Simulation summary

When monoclinic Li4Pt3O8 (space group C2/m) is calculated with r2SCAN, the QTAIM atomic charge q(O) is -1.04 e.